Relaxed structures from a DFT study of Ru substituting for Ni at the (011) twin boundary in MnP-type NiSi

They can include metastable forms and reference structures, such as a clean host or a free molecule. Learned potentials proposed many of the starting structures, and made any amorphous part.

A bicrystal and its third vector (Ni79RuSi80), relaxed in r2SCAN:
160
Lattice="5.111 6.4961 -0.0046 -5.111 6.4961 -0.0045 -0.0004 -0.0202 28.745" pbc="T T T"
Ni 1.278 2.078 0.006
Ni -1.278 2.724 0.005
Ni -1.278 5.325 0.009
Ni 3.833 5.326 0
Ni -3.834 5.975 0.006
Ni 1.278 5.974 -0.001
Ni 1.277 8.574 0.001
Ni -1.278 9.224 -0.003
Si -0.4 7.251 0.945
Si 0.402 10.499 0.95
Si -0.403 0.754 0.956
Si 0.399 4.004 0.95
Si -2.847 5.532 1.966
Si 2.264 5.534 1.961
Si -2.265 8.779 1.956
Si 2.846 8.781 1.962
Ni -1.218 4.206 2.692
Ni -3.893 7.452 2.679
Ni 1.218 7.454 2.687
Ni -1.219 10.699 2.676
Ni 1.315 3.656 3.068
Ni -1.315 6.903 3.062
Ni 3.795 6.903 3.072
Ni 1.314 10.151 3.068
Si -0.348 2.338 3.846
Si 0.348 5.585 3.845
Si -0.351 8.833 3.84
Si 0.346 12.079 3.844
Si -2.189 3.991 4.795
Si 2.923 3.993 4.787
Si -2.919 7.24 4.783
Si 2.187 7.238 4.791
Ni 1.241 2.693 5.58
Ni -1.241 5.938 5.592
Ni 3.869 5.941 5.588
Ni 1.24 9.188 5.58
Ni -1.318 2.108 5.931
Ni -3.793 5.355 5.933
Ni 1.318 5.356 5.931
Ni -1.318 8.608 5.929
Si 0.362 0.808 6.692
Si -0.357 4.053 6.708
Si 0.361 7.303 6.702
Si -0.36 10.551 6.694
Si -2.194 5.686 7.676
Si 2.923 5.681 7.673
Si -2.927 8.929 7.663
Si 2.192 8.936 7.662
Ni -1.243 7.634 8.436
Ni 3.872 7.636 8.434
Ni 1.236 10.879 8.445
Ni 1.241 4.382 8.454
Ni -1.31 3.796 8.784
Ni -3.809 7.042 8.77
Ni 1.324 7.05 8.778
Ni -1.316 10.28 8.765
Si 0.37 2.491 9.592
Si -0.371 5.753 9.576
Si 0.367 8.989 9.576
Si -0.374 12.238 9.583
Si -2.897 4.146 10.526
Si 2.206 4.15 10.538
Si -2.219 7.394 10.515
Si 2.909 7.393 10.529
Ni -1.239 2.844 11.298
Ni -3.828 6.071 11.329
Ni 1.183 6.081 11.296
Ni -1.234 9.283 11.289
Ni 1.347 2.301 11.703
Ni -1.344 5.526 11.685
Ni 1.353 8.751 11.667
Ru 3.784 5.528 11.773
Si -0.261 1.002 12.427
Si 0.256 4.195 12.431
Si -0.298 7.448 12.411
Si 0.356 10.643 12.431
Si 2.101 5.7 13.446
Si -2.138 8.976 13.42
Si 2.95 8.984 13.424
Si -2.931 5.712 13.452
Ni 3.825 6.967 14.342
Ni 1.264 3.731 14.38
Ni -1.284 4.387 14.441
Ni -1.273 6.995 14.382
Ni -3.824 7.642 14.375
Ni 1.277 7.64 14.398
Ni 1.29 10.238 14.407
Ni -1.289 10.881 14.412
Si -0.404 2.437 15.321
Si 0.397 5.71 15.342
Si -0.405 8.966 15.335
Si 0.402 12.211 15.33
Si 2.273 4.163 16.333
Si -2.263 7.421 16.339
Si 2.84 7.408 16.316
Si -2.851 4.178 16.369
Ni 1.218 2.249 17.062
Ni -1.215 5.497 17.075
Ni 3.89 5.498 17.063
Ni 1.22 8.745 17.059
Ni -1.314 2.788 17.441
Ni 1.318 6.044 17.452
Ni -3.797 6.052 17.459
Ni -1.318 9.29 17.461
Si -0.349 0.868 18.223
Si 0.344 4.113 18.219
Si -0.342 7.362 18.219
Si 0.346 10.613 18.223
Si -2.188 5.712 19.176
Si 2.923 5.709 19.167
Si -2.928 8.958 19.165
Si 2.187 8.958 19.162
Ni -1.243 3.759 19.969
Ni -3.872 7.009 19.962
Ni 1.242 7.01 19.966
Ni -1.242 10.256 19.965
Ni 1.314 4.347 20.304
Ni -1.317 7.597 20.3
Ni 3.792 7.595 20.302
Ni 1.317 10.842 20.306
Si 0.361 2.399 21.08
Si -0.363 5.649 21.084
Si 0.364 8.895 21.081
Si -0.364 12.143 21.074
Si 2.916 4.012 22.047
Si -2.919 7.26 22.041
Si 2.192 7.26 22.046
Si -2.195 4.012 22.05
Ni -1.24 2.065 22.823
Ni -3.874 5.313 22.823
Ni 1.237 5.312 22.82
Ni -1.24 8.561 22.814
Ni 1.313 2.65 23.162
Ni -1.316 5.898 23.165
Ni 3.795 5.898 23.16
Ni 1.314 9.146 23.162
Si 0.366 0.7 23.958
Si -0.369 3.949 23.962
Si 0.366 7.196 23.958
Si -0.369 10.445 23.954
Si -2.903 5.544 24.908
Si 2.208 5.544 24.905
Si -2.21 8.792 24.899
Si 2.901 8.792 24.904
Ni 1.239 3.614 25.676
Ni -1.242 6.864 25.672
Ni 3.87 6.863 25.676
Ni 1.239 10.111 25.677
Ni -1.339 4.163 26.064
Ni -3.775 7.411 26.056
Ni 1.336 7.41 26.062
Ni -1.338 10.658 26.058
Si -0.29 2.244 26.791
Si 0.286 5.492 26.787
Si -0.289 8.74 26.783
Si 0.288 11.988 26.787
Si -2.956 3.962 27.801
Si 2.152 3.961 27.796
Si -2.156 7.21 27.792
Si 2.956 7.211 27.796

A bicrystal and its third vector (Ni39RuSi40), relaxed in r2SCAN:
80
Lattice="5.111 0 -0.0002 0 6.4961 -0.0071 -0.0011 -0.0315 28.7602" pbc="T T T"
Ni 1.278 2.082 0.006
Ni 3.833 2.727 -0.002
Ni 3.833 5.328 0
Ni 1.277 5.977 -0.003
Si 4.709 0.758 0.949
Si 0.4 4.007 0.948
Si 2.849 2.289 1.962
Si 2.265 5.537 1.96
Ni 1.219 0.962 2.682
Ni 3.894 4.211 2.685
Ni 3.797 0.411 3.07
Ni 1.315 3.662 3.066
Si 4.762 2.344 3.844
Si 0.348 5.59 3.847
Si 2.191 0.754 4.788
Si 2.923 4.004 4.789
Ni 1.241 2.704 5.575
Ni 3.87 5.951 5.59
Ni 3.793 2.124 5.933
Ni 1.321 5.367 5.933
Si 0.361 0.82 6.693
Si 4.757 4.066 6.703
Si 2.186 2.446 7.664
Si 2.924 5.69 7.679
Ni 3.871 1.148 8.435
Ni 1.24 4.389 8.459
Ni 1.311 0.558 8.771
Ni 3.801 3.793 8.768
Si 0.37 2.495 9.584
Si 4.737 5.753 9.595
Si 2.904 0.893 10.528
Si 2.214 4.155 10.536
Ni 3.88 2.809 11.283
Ni 1.228 6.08 11.326
Ni 1.363 2.275 11.677
Ru 3.778 5.53 11.789
Si 4.842 1.007 12.426
Si 0.334 4.144 12.447
Si 2.963 2.498 13.422
Si 2.12 5.691 13.482
Ni 3.83 0.471 14.356
Ni 1.284 1.141 14.41
Ni 1.275 3.721 14.424
Ni 3.819 4.378 14.453
Si 4.696 2.438 15.331
Si 0.395 5.705 15.352
Si 2.846 0.897 16.33
Si 2.274 4.154 16.365
Ni 1.219 2.233 17.06
Ni 3.895 5.479 17.082
Ni 3.795 2.765 17.462
Ni 1.319 6.03 17.466
Si 4.77 0.848 18.231
Si 0.345 4.093 18.23
Si 2.182 2.438 19.171
Si 2.923 5.687 19.182
Ni 1.24 0.49 19.979
Ni 3.867 3.734 19.979
Ni 3.793 1.078 20.31
Ni 1.314 4.322 20.313
Si 0.364 2.374 21.09
Si 4.746 5.625 21.088
Si 2.192 0.74 22.057
Si 2.914 3.987 22.057
Ni 3.87 2.042 22.829
Ni 1.236 5.288 22.83
Ni 1.312 2.626 23.173
Ni 3.794 5.874 23.169
Si 0.364 0.676 23.968
Si 4.742 3.926 23.969
Si 2.9 2.273 24.915
Si 2.207 5.521 24.916
Ni 3.868 0.345 25.689
Ni 1.237 3.592 25.689
Ni 1.335 0.892 26.07
Ni 3.771 4.14 26.071
Si 4.822 2.222 26.8
Si 0.285 5.47 26.799
Si 2.953 0.694 27.809
Si 2.153 3.941 27.809
